Calculated properties

BeSnPAs in I2_12_12_1 was studied in HISS, where its calculated maximum bandgap in the neighbourhood of the Fermi energy equals 1.720 eV and its calculated occupied-unoccupied gap equals 1.720 eV.
A neutral Cu vacancy in KCuH2 in C2/m (32-atom supercell) was studied in PBEsol (remark: doubtful), where its calculated maximum bandgap in the neighbourhood of the Fermi energy equals 1.262 eV.
Within GW (G0W0@PBEsol), a Zn substitutional on Cd in CdAlSbTe in R3m (on 1 of 7 sublattice sites) is found to have a calculated maximum bandgap in the neighbourhood of the Fermi energy of 1.523 eV and a calculated occupied-unoccupied gap of 1.523 eV.
Within HSE06, Ag substituting for Mg in MgGeP2 in I-42d (6.25% Ag) is found to have a calculated maximum bandgap in the neighbourhood of the Fermi energy of 1.411 eV and a largest on-site spin moment of 0.122 μ_B. In the lab, undoped MgGeP2 (sphalerite, F-43m) shows a band gap of 2.0 eV.
Within TASK, Ba2SnTiO6 in Fm-3m is found to have a calculated maximum bandgap in the neighbourhood of the Fermi energy of 3.862 eV and a calculated occupied-unoccupied gap of 3.862 eV.
A Cl substitutional on Te (site 1 of 6) in HgZn2Te3 in Cm (on 1 of 18 sublattice sites) was studied in HSE06, where its calculated maximum bandgap in the neighbourhood of the Fermi energy equals 1.198 eV and its calculated occupied-unoccupied gap equals 0.000 eV.
Within DD-RSH-CAM, a Cl substitutional on F in BaCuSeF in P4/nmm (on 1 of 8 sublattice sites) is found to have a calculated maximum bandgap in the neighbourhood of the Fermi energy of 3.338 eV and a calculated occupied-unoccupied gap of 3.338 eV. Experiment gives BaCuSeF (P4/nmm) a band gap of 3.0 eV (298 K, bulk, undoped).
A Sc substitutional on Ca in SrCaNI in R3m (on 1 of 7 sublattice sites) was studied in HSE06, where its calculated maximum bandgap in the neighbourhood of the Fermi energy equals 3.045 eV and its calculated occupied-unoccupied gap equals 0.000 eV.
BaSrS2O8 in P-3m1 was studied in HSE06, where its calculated maximum bandgap in the neighbourhood of the Fermi energy equals 6.802 eV and its calculated occupied-unoccupied gap equals 6.802 eV.
An Al substitutional on Mg in Mg2C3 in C2/m (on 1 of 24 sublattice sites) was studied in mTASK, where its calculated maximum bandgap in the neighbourhood of the Fermi energy equals 1.809 eV and its calculated occupied-unoccupied gap equals 0.000 eV.
Within HSE06+D3(BJ), a Ga substitutional on In (next to 1 In and 3 Te) in ordered InTe0.5Se0.5 in P-6m2 (on 1 of 16 sublattice sites) is found to have a calculated maximum bandgap in the neighbourhood of the Fermi energy of 0.735 eV and a calculated occupied-unoccupied gap of 0.735 eV.
Within LDA, a Sn substitutional on Al (site 3 of 4) in ordered Ga0.375Al0.625N in Pm (on 1 of 10 sublattice sites) is found to have a calculated maximum bandgap in the neighbourhood of the Fermi energy of 2.706 eV and a calculated occupied-unoccupied gap of 0.000 eV.